MACE-MPA-0 (machine-learned potential) run on PbTiScN (P6̄m2, hexagonal) finished: shear modulus (Hill average) = 57.02 GPa, Young's modulus (Hill average) = 140.7 GPa, highest zone-centre vibration of the computed cell = 397.5 cm⁻¹, energy relative to the P-3m1 order with 0% unlike pairs = -23.29 meV/atom, Poisson's ratio (Hill average) = 0.234, longitudinal speed of sound in a polycrystal = 4.563 km/s
LDA run on CsZnP (P-6m2) finished: volume = 26.1 Å³ per atom
LAK run on InNi₅As (P4/mmm, tetragonal) (remark: doubtful: it includes the strain energy of another functional's geometry) finished: formation energy = -0.09 eV per atom
r2SCAN run on Al₄Pt₂WTi (Pmm2, orthorhombic) finished: volume = 15.2 Å³ per atom
PBEsol run on Zn₄MgS₃Se₂ (I4̄m2, tetragonal), on the lattice of CdZn4S3Se2 finished: bulk modulus = 64 GPa
SevenNet-l3i5 (machine-learned potential) run on Al₇N₃Sb₂As₂ (P1, triclinic) finished: shear modulus (Hill average) = 28.35 GPa, Young's modulus (Hill average) = 76.65 GPa, Poisson's ratio (Hill average) = 0.352, longitudinal speed of sound in a polycrystal = 5.440 km/s, transverse speed of sound in a polycrystal = 2.603 km/s, elastic Debye temperature = 334.4 K
HSE06 run on PdPt₂Ni₂Ru (P4/mmm, tetragonal) finished: calculated band gap = 0.00 eV
PBEsol run on ZnLa₃N (P4/mmm, tetragonal) finished: lattice constant a = 3.784 Å, lattice constant c = 8.165 Å, density = 7.047 g/cm³, mean distance to the nearest neighbour = 2.589 Å